DFT results

wurtzite AlN (P63mc), Y on Al's site next to interstitial H, charge +1 by r2SCAN (remark: such values missed their lab check, which had only other elements) -> ΔEB(Al 2p) relative to the perfect crystal (initial state, mean of 3 atoms 2.1 Å from the defect centre) 0.87 eV, ΔEB(Al 2p) relative to the perfect crystal (initial state, mean of 3 atoms 3.8 Å from the defect centre) 0.48 eV
rhombohedral LaAlO3, Ca–Mg complex (Ca_La–Mg_Al), charge state 0 by r2SCAN (remark: such values missed their lab check, which had only other elements) -> initial-state shift in Al 2p core-electron binding energy (ΔCEBE) from its perfect-crystal value, for a single atom 4.0 Å from the defect center -0.04 eV